1. Sr3Ru4Sn4 (I-42m), neutral Sn-site vacancy (V_Sn), 33-atom cell, from the pure elements: HSE06 (remark: doubtful: it includes the strain energy of another functional's geometry) formation energy 3.06 eV
2. La2AsTe (R-3m): HSE06 density of states within about 0.2 eV of the Fermi energy 0.363 states/eV per atom, average band velocity magnitude at EF 6.610 10⁵ m/s
3. Ga5AlP4As2 (Cm), (010) slab, 5.8 Å film: LDA (remark: doubtful: it includes the strain energy of another functional's geometry) surface energy σ 0.93 J/m²
4. BeNaAgSiSe4 (I-4): GGA-PBEsol Debye temperature from elastic wave velocities 194.1 K